orthorhombic Br3F in Cmc2_1, at p = 2 GPa / SevenNet-0+D3(BJ) (machine-learned potential) / mean atomic volume: 24.3 A^3/atom
monoclinic Y2InCu3O6 in C2/m / PBEsol / static dielectric constant κ: 10.9
tetragonal V3PdCu in I4mm / PBEsol / electron-phonon resistivity at 300 K: 38.2 micro-ohm cm
Sr2Ir2GaSi in P4mm / r2SCAN / 300 K lattice-scattering resistivity in the basal plane: 36.87 micro-ohm cm / c-axis resistivity due to electron-phonon scattering at 300 K: 30.47 micro-ohm cm / EPC constant λ: 0.281 / 300 K electron mean free path: 6.758 nm
Zn5STe4 in Imm2 / DSH / computed bandgap energy: 2.25 eV
monoclinic Na2ScPS4 in P2/m / r2SCAN / softest optical mode frequency at q = 0 (negative if unstable): -221.0 cm-1 / average ε_∞: 8.194 / n_avg (long-wavelength limit, mean over directions): 2.862
tetragonal ordered Sn0.9Si0.1 in I-4 / r2SCAN / mean distance to the closest neighbouring atom: 2.727 Å / length of lattice vector a: 10.20 Å / lattice parameter c: 6.454 Å / avg. distance from Sn to its 4 NNs: 2.815 Å
hexagonal Zr6FeIn2 in P-62m / r2SCAN / ρ_calc: 7.146 g/cm^3 / mean distance to the closest neighbouring atom: 2.836 Å / length of lattice vector a: 8.121 Å / lattice parameter c: 3.388 Å / average distance from the Fe site to its 6 nearest neighbors: 2.582 Å